Simulation summary

Pt<sub>2</sub>IrRh<sub>4</sub>Ni<sub>2</sub> [C2/m, No. 12] by r²SCAN -> magnitude of e²qQ/h at the Ir site 106 MHz, highest nuclear quadrupole resonance frequency of iridium 58.6 MHz, platinum electric field gradient (V<sub>zz</sub>) 3.08 ×10²¹ V/m², EFG asymmetry parameter η at the Pt site 0.01
tetragonal NbDyO<sub>4</sub>, substitutional F on the O site by r²SCAN with HSE06 band edges (remark: further charges may be stable; 4f levels left out) -> donor level (+1/0) below E<sub>c</sub> 1.16 eV
NbCo2 on GaSb(110) by r²SCAN -> specific interfacial energy 0.75 J/m²
ZnGeAsP [R3m] by HSE06 + spin-orbit coupling -> intrinsic carrier concentration n<sub>i</sub> at T = 300 K 2e+18 cm^-3
AuCuRbBr<sub>6</sub> [P1, No. 1], 197Au Mössbauer spectrum by r²SCAN+rVV10 -> Mössbauer quadrupole splitting of gold -0.30 mm/s, gold electric field gradient (V<sub>zz</sub>) -2.65 ×10²¹ V/m², EFG asymmetry parameter η at the Au site 0.66
Mg0.25Mn0.75Se [F-43m], random alloy by HSE06 -> theoretical energy band gap 3.3 eV
Sr2BiGaSe5 [Cmc21] by r²SCAN+rVV10 -> per-axis rms displacement of Sr atoms from equilibrium at 298 K 0.115 Å, per-axis rms displacement of Bi atoms from equilibrium at 298 K 0.103 Å, per-axis rms displacement of Ga atoms from equilibrium at 298 K 0.104 Å, per-axis rms displacement of Se atoms from equilibrium at 298 K 0.106 Å
Li [Im-3m, No. 229] by vdW-DF-cx -> rigidity modulus μ of the isotropic aggregate 4.46 GPa, tensile modulus (isotropic) 12.0 GPa; vs lab value: shear modulus 4.3 GPa (bcc), Young's modulus 11.7 GPa (bcc)
Ag<sub>3</sub>K<sub>3</sub>As<sub>2</sub> [R-3m, No. 166], substitutional Mn on the Ag site, in the growth environment that most promotes this defect by r²SCAN+rVV10 with HSE06 band edges -> E<sub>form</sub> (E<sub>F</sub> at midgap) 1.08 eV
sulvanite Cu3VS4 [P-43m], interstitial H by DD-RSH-CAM -> donor level (+1/0) above E<sub>v</sub> 0.27 eV
Pd<sub>3</sub>S(001)/La<sub>2</sub>SiO<sub>5</sub>(010) by r²SCAN+rVV10 (remark: this method failed a lab check: work of separation) -> W<sub>sep</sub> 0.83 J/m²
stannite Cu2CdSiTe4 [I-42m], neutral Si vacancy, Si-rich by r²SCAN+rVV10 (remark: ends as Cu on Si's site, 4.2 Å from a vacancy of Cu) -> formation energy 1.1 eV
HfP<sub>2</sub> [Pnma, No. 62], holes in the valence band by r²SCAN + spin-orbit coupling (remark: The undoped crystal's own electrons and holes change the coefficient by 10 μV/K or more up to 10²¹ per cm³ at 300 K, up to 10²¹ at 600 K and up to 10²¹ at 900 K, and the second set's often at heavier doping and lower temperature too. Those values, of which some even have their sign reversed, hang on the overlap, and on giving electrons and holes the same relaxation time. r2SCAN can close a real gap. HSE06 gives these bands no gap) -> thermoelectric power (TEP) at 900 K with doping of 1e+19 per cubic centimetre -8 μV K⁻¹, thermoelectric power (TEP) at 900 K with doping of 1e+21 per cubic centimetre 7 μV K⁻¹
AuGe<sub>3</sub>Te<sub>4</sub> [Amm2, No. 38] by r²SCAN+rVV10 -> gold electric field gradient (V<sub>zz</sub>) 2.46 ×10²¹ V/m², EFG asymmetry parameter η at the Au site 0.33, magnitude of e²qQ/h at the Au site 32.6 MHz, highest nuclear quadrupole resonance frequency of gold 16.6 MHz
Bi<sub>3</sub>Ba<sub>10</sub>Sb<sub>3</sub> [P-62m, No. 189] by r²SCAN+rVV10 -> net magnetization 0.0 μB/atom
Al<sub>3</sub>Cu<sub>2</sub>IrZrHf<sub>2</sub> [Amm2, No. 38], 193Ir Mössbauer spectrum by r²SCAN -> Mössbauer quadrupole splitting of iridium -2.15 mm/s, iridium electric field gradient (V<sub>zz</sub>) -13.9 ×10²¹ V/m², EFG asymmetry parameter η at the Ir site 0.06